First-principles data

Within DFT (r2SCAN), ZnPt₃O₆ (space group Cmmm) is found to have an average Bader volume per Zn atom of 9.6 Å^3, an average Bader volume per Pt atom of 14.3 Å^3 and an average Bader volume per O atom of 10.0 Å^3.